First-principles data

Q: What does PBE0-D3(BJ) on r2SCAN+rVV10 geometries give for the reaction Si-H + H2S → Si-SH + H2 of one molecule with one Si-H bond in non-crystalline SiCN hydrogenated to 39 at.% H (cell formula Si36N22C28H54) (at one 1.49 Å bond picked for a low transition state, with the attacked Si bonded to 1 H, 2 N and 1 C, and the leaving H to 1 Si) (remark: the glass is a bond-switching model)?
A: The theoretical gap of the cell at Γ (before the molecule comes) is 5.49 eV, the theoretical gap of the cell at Γ (with the molecule beside it, before it reacts) is 5.54 eV, the theoretical gap of the cell at Γ (at the transition state) is 4.49 eV and the theoretical gap of the cell at Γ (in the product) is 5.60 eV.

Q: What does r2SCAN+rVV10 give for the reaction Si-O + CH3OH → Si-OCH3 + H-O of one molecule with one Si-O bond in organosilicate glass (SiCOH) with two methyl groups to three Si (modelled as Si27C18O45H54) (at one 1.63 Å bond picked for a low transition state, with the attacked Si bonded to 4 O, and the leaving O to 2 Si at an angle of 134° to the bond) (remark: the glass is a bond-switching model)?
A: The theoretical gap of the cell at Γ (before the molecule comes) is 6.23 eV, the theoretical gap of the cell at Γ (with the molecule beside it, before it reacts) is 4.87 eV, the theoretical gap of the cell at Γ (at the transition state) is 5.73 eV and the theoretical gap of the cell at Γ (in the product) is 6.01 eV.